Simulation summary

Gd2Zr2O5Se2 (I4/mmm); r2SCAN meta-GGA; formation energy: -3.26 eV/atom
CsMgTiF6 (Imma); r²SCAN+U; formation energy: -3.66 eV/atom
Ti6Zn7 (R-3m); r2SCAN meta-GGA; formation energy: -0.25 eV/atom
Sr2CaMnO6 (Pm); r²SCAN+U; formation energy: -2.46 eV/atom
Ca2AgGa (Fm-3m); r2SCAN meta-GGA; formation energy: -0.38 eV/atom
Ru3Ge7 (Im-3m); r2SCAN meta-GGA; formation energy: -0.16 eV/atom
Sc4SiPTe2 (P2/m); r2SCAN meta-GGA; formation energy: -1.33 eV/atom
Ca15NiIr4O24 (C2); r²SCAN+U; formation energy: -2.57 eV/atom
C12H10FN3O (P21); r²SCAN+rVV10; formation energy: -0.06 eV/atom
ordered V2W0.5Mo0.5 (F-43m); r2SCAN meta-GGA; formation energy: -0.02 eV/atom
SrAu2Al (Pnma); r2SCAN meta-GGA; formation energy: -0.71 eV/atom
CaLaFeO4 (C2221); r²SCAN+U; formation energy: -2.91 eV/atom
LaSe2 (Pma2); r²SCAN+rVV10; formation energy: -2.04 eV/atom
Cs3OCl (Pnma); r²SCAN+rVV10; formation energy: -1.67 eV/atom
Cs2MgBr4 (I4/mmm); r²SCAN+rVV10; formation energy: -1.94 eV/atom
ZnC (P63/mmc); r²SCAN+rVV10; formation energy: 0.09 eV/atom
USbS4 (P2/m); r²SCAN+rVV10; formation energy: -0.98 eV/atom
CuFe2F8·2H2O (C2/c); r²SCAN+U; formation energy: -1.97 eV/atom
C20H20N10NiO2S4 (P-1); r²SCAN+rVV10; formation energy: -0.16 eV/atom
MgAu4Al2 (P63/mmc); r2SCAN meta-GGA; formation energy: -0.41 eV/atom
C16H20N10O8Zn (P-1); r²SCAN+rVV10; formation energy: -0.34 eV/atom
CsRbNaSb (P-3m1); r²SCAN+rVV10; formation energy: -0.56 eV/atom
InOBr (Pmmn); r²SCAN+rVV10; formation energy: -1.51 eV/atom
Ca3Si2O6(OH)2·2H2O (Cc); r2SCAN meta-GGA; formation energy: -2.35 eV/atom; vs measured: Ca3Si2O7(H2O)3 (phase not stated): formation enthalpy -1143.2 kcal/mol (single crystal, 298 K)